First-principles data

Crystal; Case; Theory; Remark; Core-level N 1s binding-energy shift (relative to the perfect crystal) [eV]; Initial-state part of the N 1s shift (relative to the perfect crystal) [eV]; Final-state (screening) part of the N 1s shift (relative to the perfect crystal) [eV]
AlN; pair made of an interstitial hydrogen atom and a nitrogen vacancy, charge 0, atom: N with 4 Al at 1.86 to 1.90 Å, 2.3 Å from the defect; r2SCAN ΔSCF; such values missed their lab check; -0.26; -0.22; -0.04